Ti$_{0.8}$Nb$_{0.2}$O$_{2.1}$–SiGe$_{3}$ interface by r²SCAN with hybrid band edges (remark: a learned potential made the glass; this method failed its lab check) → electron barrier height 0.629 eV, hole barrier height 3.224 eV